Calculated properties

Co₂AlGe [Pmma], (001) facet, slab: large by learned potential, on a structure that it relaxed and DFT didn't => adsorption energy of COOH by a learned potential, on a structure that it relaxed and DFT didn't -0.32 eV, adsorption energy of HCOO by a learned potential, on a structure that it relaxed and DFT didn't -0.98 eV, adsorption energy of COOH less that of HCOO by a learned potential, on a structure that it relaxed and DFT didn't 0.66 eV
Co₂BeAl [Fm-3m], (110) facet by learned potential, on a structure that it relaxed and DFT didn't => adsorption energy of COOH by a learned potential, on a structure that it relaxed and DFT didn't -1.49 eV, adsorption energy of HCOO by a learned potential, on a structure that it relaxed and DFT didn't -1.65 eV, adsorption energy of COOH less that of HCOO by a learned potential, on a structure that it relaxed and DFT didn't 0.16 eV